Simulation summary

When a (210) slab of TaWB2 (tantalum tungsten boride) in P2_1/m, no. 11 is calculated with BEEF-vdW, on RPBE's structures, the adsorption energy of N by BEEF-vdW is -1.29 eV.
We ran BEEF-vdW, on RPBE's structures on a (110) slab of Fe-Ru compound Fe3Ru in Fm-3m, no. 225 (slab: large) and found that its adsorption energy of N by BEEF-vdW is -1.01 eV, its adsorption energy of O by BEEF-vdW is -0.82 eV and its adsorption energy of N less that of O by BEEF-vdW is -0.19 eV.